{"formula": "Al1 Au1 S2", "sg": "R3̄m, #166", "xc": "DFT (PBEsol)", "lowest Γ-point phonon frequency excluding acoustic modes (imaginary reported as negative) [1/cm]": 88.24, "⟨ε∞⟩": 8.133, "direction-averaged lattice contribution to the thermal conductivity at 300 K [W m-1 K-1]": 13.05, "lattice thermal conductivity perpendicular to the c axis at 300 K [W m-1 K-1]": 10.20, "c-axis κ_lat at 300 K [W m-1 K-1]": 18.73, "orientation-averaged phonon thermal conductivity at 300 K for isotopically pure material [W m-1 K-1]": 13.09}
{"formula": "RuMoSi4C6", "sg": "P3m1", "xc": "r2SCAN meta-GGA", "lowest Γ-point phonon frequency excluding acoustic modes (imaginary reported as negative) [1/cm]": 72.43}
{"formula": "AgCuMgSiTe4", "sg": "I-4", "xc": "PET-OMat-S (machine-learned potential)", "lowest Γ-point phonon frequency excluding acoustic modes (imaginary reported as negative) [1/cm]": 40.56}
{"formula": "B1 S1", "sg": "Fmm2, #42", "xc": "HSE06+D3", "lowest Γ-point phonon frequency excluding acoustic modes (imaginary reported as negative) [1/cm]": 201.2}